Simulation summary

When electrons in Tl2PdSe2 [Pbam] is calculated with HSE06 with spin–orbit coupling, the maximum PF/τ at 300 K with a Seebeck coefficient of at least 100 μV/K in magnitude is 30 ×10¹⁰ W/(m K² s). When LiBC [P63/mmc] is calculated with r²SCAN, the percent change in lattice parameter a per 1% change in volume is 0.18 and the % change in c per 1% change in cell volume is 0.64. We ran HSE06 with spin–orbit coupling on NaCdAs [Pnma] and found that its undoped a-axis Seebeck coefficient at 300 K is -214 μV/K, its undoped a-axis Seebeck coefficient at 600 K is -126 μV/K, its undoped a-axis Seebeck coefficient at 900 K is -101 μV/K, its Seebeck coefficient along b at zero doping and T = 300 K is -213 μV/K, its Seebeck coefficient along b at zero doping and T = 600 K is -128 μV/K and its Seebeck coefficient along b at zero doping and T = 900 K is -104 μV/K. We ran r²SCAN on Ag2AlF5 [Immm] (at 300 K) and found that its median mean free path of heat-carrying phonons is 2.6 nm, its median group velocity v$_g$ of the heat carriers is 2.3 km/s and its τ$_{median}$ of heat-conducting phonons is 1.2 ps. When Tb2S3 [Pnma] (at 600 K) is calculated with r²SCAN, the lattice thermal conductivity κ$_L$ in the a direction is 1.1 W/m-K, the κ$_L$ along b is 2.0 W/m-K and the c-axis phonon thermal conductivity k$_{ph}$ is 0.98 W/m-K. We ran r²SCAN on Ca$_4$OCl$_6$ [P6$_3$mc] (remark: signs depend on the cell's orientation) and found that its ionic contribution to the electro-optic coefficient r$_{51}$ is -0.70 pm/V, its ionic contribution to the electro-optic coefficient r$_{33}$ is -0.32 pm/V and its ionic contribution to the electro-optic coefficient r$_{13}$ is -0.07 pm/V. When GaLaSe$_2$ [Cm] is calculated with HSE, the clamped-ion dielectric permittivity ε(∞) is 11.2, the refractive index (RI) is 3.34, the birefringence magnitude is 0.321, the below-gap reflectance is 0.291 and the clamped-ion polarisability is 18.2 Å³ per formula unit. We ran r2SCAN and r2SCAN+rVV10 on Ag$_2$BaSiSe$_4$ [I222] and found that its clamped-ion dielectric permittivity ε(∞) is 6.61, its ionic dielectric constant is 4.99, its refractive index (RI) is 2.57, its birefringence magnitude is 0.220, its below-gap reflectance is 0.194 and its clamped-ion polarisability is 32.1 Å³ per formula unit. When lead titanium oxide [P2$_1$/m] is calculated with r²SCAN, the E$_{hull}$ is 19 meV per atom, the cohesive energy per atom is 5.73 eV per atom, the crystal density is 6.59 g/cm^3 and the formation energy E$_f$ calculated with spin–orbit coupling (SOC) is -2.465 eV per atom. Experiment gives PbTiO3 (P4mm) a density of 7.9 g/cm³ (single crystal). Experiment gives PbTiO3 (distorted CaTiO3 type, P4mm) a formation enthalpy of -286.5 kcal/mol, or -2.485 eV/atom (298 K). When Ti$_3$Ba$_4$O$_{10}$ [Fmm2] (T = 300 K) is calculated with r²SCAN, the lattice thermal conductivity κ$_L$ in the a direction is 4.2 W/m-K, the κ$_L$ along b is 2.4 W/m-K and the c-axis phonon thermal conductivity k$_{ph}$ is 3.8 W/m-K. When TiSb$_3$S$_8$ [R$\bar{3}$m] is calculated with r2SCAN+rVV10, the ω$_{max}$ is 352 cm⁻¹, the average phonon wavenumber is 195 cm⁻¹, the first-moment Debye temperature is 374 K, the width of the widest forbidden frequency range between phonon bands is 0 cm⁻¹, the vibrational zero-point energy is 36.2 meV per atom and the heat capacity per unit mass at constant volume and 298 K is 0.411 J g⁻¹ K⁻¹. When GaTeCl [Pnnm] (at 600 K) is calculated with r2SCAN+rVV10, the median phonon group velocity (heat-carrying modes, minimum-κ direction) is 1.1 km/s and the median τ of heat-carrying phonons along the direction of lowest κ is 22 ps. We ran r2SCAN with spin–orbit coupling on Ba4Bi2O [P21/m] (remark: The undoped crystal's own electrons and holes change the coefficient by 10 μV/K or more up to 10¹⁸ per cm³ at 600 K and up to 10¹⁹ at 900 K, and the second set's often at heavier doping and lower temperature too. Those values hang on the gap, and on giving electrons and holes the same relaxation time. r2SCAN usually makes a gap too narrow. HSE06 gives these bands a gap of 0.61 eV) and found that its σ/τ (undoped, 300 K) is 6.1e-06 ×10¹⁸ per Ω m s, its σ/τ (undoped, 600 K) is 0.0079 ×10¹⁸ per Ω m s and its σ/τ (undoped, 900 K) is 0.11 ×10¹⁸ per Ω m s. We ran r²SCAN on lithium permanganate [Cmcm] (T = 300 K) and found that its lattice thermal conductivity is 1.7 W/m-K, its lattice thermal conductivity κ$_{pure}$ of isotopically pure material is 1.7 W/m-K, its lattice thermal conductivity at a grain size of 100 nm is 1.6 W/m-K, its lattice thermal diffusivity α$_L$ is 0.70 mm²/s, its volumetric heat capacity at constant volume is 2.50 MJ/(m³ K) and its anharmonic phonon linewidth as a percentage of phonon frequency (weighted by heat capacity) is 7.8. We ran r²SCAN on pyrochlore sodium metaantimonate and found that its root-mean-square displacement of Na along one axis at 0 K is 0.072 angstrom, its root-mean-square displacement of Sb along one axis at 0 K is 0.028 angstrom and its root-mean-square displacement of O along one axis at 0 K is 0.056 angstrom. When ZnCu$_2$O$_4$ [I4$_1$/amd] (T = 300 K) is calculated with r²SCAN, the median mean free path of heat-carrying phonons is 50 nm, the median group velocity v$_g$ of the heat carriers is 3.5 km/s and the τ$_{median}$ of heat-conducting phonons is 15 ps.